Computed values

hexagonal LuIrSn (P-62m) was studied in r²SCAN+rVV10, from the optical spectrum, where its free-carrier plasma frequency ωp equals 3.84 eV. Within r2SCAN, Sc2TcRu3 (P63/mmc) is found to have a heat of formation of -0.39 eV/atom. Within r²SCAN+rVV10, tetragonal LiSrBiTe (P4/nmm) is found to have a net magnetic moment μ of 0.00 μB/atom. orthorhombic CoP2 (Pnnm) (compare: structure) was studied in PBEsol against the same structure, where its relative energy ΔE_PBEsol referenced to the lower-energy structure reported for the trial equals 38 meV atom⁻¹. cubic LiNbPtZn (F-43m) was studied in PBE, where its mean atomic volume equals 14.8 A^3/atom. W2B7 (P-3m1) (wavelength: 633, thickness: 10) was studied in r²SCAN, from the optical spectrum, where its free-carrier plasma frequency ωp equals 2.82 eV. Within HSE06, rhombohedral CaSnSe2 (R-3m) is found to have a mean atomic volume of 27.2 A^3/atom. rhombohedral AgAu3Se2 (R-3m) was studied in r²SCAN+rVV10, where its mean atomic volume equals 23.9 A^3/atom.